- β-Si3N4(0001) with 6.0 NH2 and 6.0 NH per nm², N atom (in H6HfN3; bonded to 2 H and Hf; accepting an H bond from N; one of 3 alike) of the adsorbed product of the step N-HfCl(NH2)2* + NH3 → N-Hf(NH2)3* + HCl (earlier: HfCl4 binds at N-H and loses Cl as HCl, then NH3 replaces the grafted group's Cl with NH2, releasing HCl (twice)), coverage 0.67 per nm²: r²SCAN+rVV10 (remark: the product may have lower forms) bond length N-H 1.01 Å, bond length N-Hf 2.11 Å, hydrogen-bond length from H to its acceptor (accepted from N) 2.03 Å, height above the adsorbate-free surface's top heavy atom 2.1 Å
- alpha-quartz SiO2 (P3221), As on Si's site next to C on O's site, charge 0, spin 1/2, about C1 symmetry, nucleus: O with 1 Si at 1.61 Å and 1 As at 1.80 Å, 2.74 Å from the atom with the most spin: DD-PBE0 on HSE06 geometries isotropic ¹⁷O hyperfine coupling a -15.2 MHz, axial ¹⁷O hyperfine coupling b (A∥ = a + 2b) -4.97 MHz, quadrupole coupling eQVzz/h of ¹⁷O -6.28 MHz, net spin on the atom (in its Voronoi cell) 0.027 electrons